Calculated properties

## pristine copper (111) substrate, surface Cu atom (bonded to 9 Cu, and to 2 F of the adsorbate; 0.1 Å above the adsorbate-free surface's top heavy atom) beside reacted F2 (split into 2 × F (on Cu)), coverage = 1.14/nm2
r²SCAN+rVV10 results
remark: other products may be lower
minimum Cu–Cu bond length: 2.49 Å
upper end of the Cu–Cu bond-length range: 2.67 Å
minimum Cu–F bond distance to the adsorbed species: 2.11 Å
d_max(Cu–F) to the adsorbate: 2.16 Å